Simulation summary

| formula | symmetry | functional | energy of mixing from GeC and SnC in the P42/mnm structure [meV/atom] |
|---|---|---|---|
| SnGe3C4 | No. 38 | SevenNet-l3i5 (machine-learned potential) | 42.02 |